Crystal; Symmetry; Method; Result
hexagonal Sc₃Ru₂RhGa₃; P6̄2m; r2SCAN; ρ × λ (worst axis) 20.1 ×10⁻¹⁶ Ω m²
rhombohedral Rb₆(PF₆)F₆; R3̄; r2SCAN; net magnetization 0.026 T